DFT results

DFT (PBE) run on monoclinic ordered In₀.₂Ga₀.₄Al₀.₄As in No. 8, biaxially strained by +2% in the (001) plane, cell otherwise fixed (remark: doubtful: the gap is so narrow that the bands may be inverted) finished: electron effective mass = 0.02 mₑ
r2SCAN meta-GGA run on orthorhombic ordered Ga₀.₅Al₀.₅N in No. 26, -3% [010] uniaxial strain, lateral dimensions fixed finished: static εr = 8.6
DFT (PBEsol) run on tetragonal CoWHfSi₂ in No. 119 finished: average DOS within approximately ±0.2 eV of the Fermi level = 0.872 states/eV per atom, spin polarization ratio near the Fermi energy = -36.33 %, maximum local spin moment = 0.726 μ_B
DFT-LDA run on Si2CGe in P3m1, -3.6% uniaxial strain along [0001] finished: cell volume per atom = 14.3 Å³/atom